HSE06 predicts that V_O near the a-La2O3/a-HfO2 interface (0.4 Å into the amorphous HfO2 from interface 2, at a site bonded to 3 Hf + 1 La) (remark: one site in one model; this method missed its lab check) has an isotropic hyperfine coupling constant A_iso of the 177Hf nucleus with the most spin density, charge state +1 of 484.6 MHz.
HSE06 predicts that hafnium on the aluminum site near the interface of a-HfO2 on a-Al2O3 (1.1 Å into the amorphous Al2O3 from interface 1, at a site bonded to 5 O) (remark: one site in one model; this method missed its lab check) has an isotropic hyperfine coupling constant A_iso of the 177Hf nucleus with the most spin density, charge state 0 of 184.9 MHz.
HSE06 predicts that an O vacancy with 2 N in place of 2 O beside it near the interface of orthorhombic Hf0.5Zr0.5O2(100) on amorphous Al2O3 (0.7 Å into the amorphous Al2O3 from interface 1) (remark: one site in one model; this method missed its lab check) has an isotropic hyperfine coupling constant A_iso of the 177Hf nucleus with the most spin density, charge state -1 of 181.2 MHz.